Compound & Space group & Case & experimental value & Functional & Remark & Formation energy [eV/atom] \\
\hline
15R-ZnS & R3m & - & ZnS (phase not stated): formation enthalpy = -205.6 kJ/mol (298 K) & LDA & doubtful: it includes the strain energy of another functional's geometry & -0.94 \\
orthorhombic MgSn3O4 (magnesium tin oxide) & No. 25 & 2D sheet, layer count 1 & - & revTPSS & doubtful: it includes the strain energy of another functional's geometry & -1.53 \\